formula; space group; system; theory; remark; result
low-density a-InGaZnO4 (ρ = 4.75 g/cm³); -; "O atom (bonded to 2 In and 1 Zn; to 3 In without the defect; 3.31 Å from the defect) at interstitial H (charge -1; as a hydroxyl; nearest metals Ga at 2.5 Å, Zn at 2.7 Å, In at 2.8 Å, In at 3.1 Å and In at 3.1 Å)"; r2SCAN; "not checked against measurements; a learned potential made the glass; metals trap two of the electrons, and in HSE06 such forms are almost never as stable as charge +1; includes a lasting rearrangement of the glass; without the cell's charged background, about 0.2 eV higher per unit of positive charge; with the core hole its sign may differ"; "initial-state oxygen 1s core-electron binding energy minus its mean value in the film without defects -0.64 eV; O 1s BE shift (initial state only, same atom, defective minus pristine) -0.28 eV"
O-terminated TiN(111) (1 ML of O on the sites of the next N layer, with H on one third of the O atoms); -; "surface Ti atom (bonded to H and 3 O, and to 2 Cl and Mo of the adsorbate; 0.8 Å above the adsorbate-free surface's top heavy atom) beside intact adsorbed MoCl5, coverage 1.08 per nm²"; r2SCAN on r2SCAN+rVV10 geometries; "an idealized termination; may be in another magnetic state; a bond of the surface opens; may include a change of magnetic state"; "q_Bader(Ti) with the core hole (hole charge included) 1.73 e; local spin magnetic moment on Ti in the core-hole state 1.74 μB"
OH-terminated α-cristobalite SiO2(101), 4.9 single SiOH/nm²; -; "reaction La-O-H* + HfCl4 → La-O-HfCl3* + HCl (next cycle's ligand exchange; following O-H* + LaCp3 → O-La(C5H5)2* + CpH and then O-La(C5H5)2* + H2O → O-La(C5H5)(OH)* + CpH and then O-La(C5H5)(OH)* + H2O → O-La(OH)2* + CpH; the grafted La is bonded to two O and two OH of the surface), 1.63 nm² cell"; ωB97M-V//r2SCAN+rVV10; "not checked against measurements; the reference surface relaxed to a lower form"; "ΔE_ads before reaction (negative if bound) -2.76 eV; reaction energy from separated reactants to separated products, best site found -0.77 eV"
substrate-free ZrO2 film 8 cation layers thick, cut parallel to the (011) plane of the non-polar Pbcn crystal; -; indexed on a 5.0 × 5.6 × 5.2 Å cell, with 2 H2O taken up on each face per 38 Å² cell; PBEsol on r2SCAN+rVV10 geometries; "not checked against measurements; the Pbcn crystal isn't quite a minimum; it may have no barrier to the lower form; sensitive to the arrangement of H; only metastable"; abs. face-to-face vacuum-level offset 0.00 eV
tetragonal (P42/nmc) HfO2 with Sc on 6.25% of the cation sites and F on 3.12% of the anion sites; -; stress-free, one quasi-random Hf30Sc2O62F2 cell; HSE06; the same calculation in r2SCAN+rVV10 missed its lab check; "mean static dielectric constant at fixed strain 68.6; minimum principal static dielectric constant (clamped, constant strain) 18.0; middle eigenvalue of the static dielectric tensor at fixed strain 57.8; largest principal static ε_r at constant strain 129.9"
the aqueous cleavage of the Si-Si bond of Si(OH)2-Si on an edge of a ten-atom cage cut from silicon and capped with H, as on a (100) face (a cluster model of silicon) by HF; -; 3 further explicit waters, etchant at 1 mol/L, associative path; ωB97M-V/SMD//B3LYP-D4; "this method missed its lab check; the change with temperature is unreliable; the vibrations don't confirm a saddle"; "largest free energy barrier at 80 °C measured from the reactants or any preceding minimum 68.6 kJ/mol; log10 of the Eyring rate constant per bond (s⁻¹) at 80 °C and 1 M etchant 2.7"
monoclinic HfO2; P21/c, No. 14; Os_Hf, net spin 2 μB at charge +2 and 3 μB at charge +1; HSE06; "a lower electronic state was found; the host also self-traps holes; such energies were too low in their lab check"; vertical photoionisation energy for hole release from charge state +2 3.06 eV
the gas-phase ion-pair formation e⁻ + MoOCl → MoO⁺ + Cl⁻ + e⁻; -; -; PBE0-D3(BJ)//ωB97X-D3(BJ); "not checked against measurements; a ground state's spin is unsure"; thermochemical threshold E_th(0 K) 8.77 eV